At the linear response in r2SCAN level, Ti2Mo2C3 (space group C2/m) (spin-orbit: if heavy) shows an electron-phonon coupling λ of 0.35.
At the linear response in r2SCAN level, ScTi4ZnB4N (space group Pmmm) shows an electron-phonon coupling λ of 0.24.
According to linear response in r2SCAN, Ni3InN (space group Pm-3m) (spin-orbit: if heavy) has an electron-phonon coupling λ of 0.25.
At the linear response in PBEsol level, tetragonal BMo2 (space group I4/m, tetragonal) shows an electron-phonon coupling λ of 0.77.
According to linear response in r2SCAN, orthorhombic NO5Sc6 (space group Pmmm, orthorhombic) has an electron-phonon coupling λ of 0.88.
At the linear response in r2SCAN level, CaNb2CN2 (space group P63/mmc) (spin-orbit: if heavy) shows an electron-phonon coupling λ of 0.77.
According to linear response in r2SCAN, B2 RuSc (space group Pm-3m, cubic) has an electron-phonon coupling λ of 0.36.
At the linear response in PBEsol level, TiMoC2 (space group I41/amd) shows an electron-phonon coupling λ of 1.26.
According to linear response in PBEsol, tetragonal InNb2Zr2 (space group P4/nmm, tetragonal) has an electron-phonon coupling λ of 0.94.
At the linear response in r2SCAN level, rhombohedral S6TaTi3 (space group R-3, rhombohedral) shows an electron-phonon coupling λ of 0.91.
At the linear response in r2SCAN level, tetragonal CdCuNb8 (space group P4mm, tetragonal) (spin-orbit: if heavy) shows an electron-phonon coupling λ of 0.89.
According to linear response in r2SCAN, orthorhombic P2RhRu2SiTi3 (space group Amm2, orthorhombic) (spin-orbit: if heavy) has an electron-phonon coupling λ of 0.66.